NaAlGe [P4/nmm], Cu substituting for Ge, 1 in 8 | DFT (PBE) | substitution energy E_sub: 0.83 eV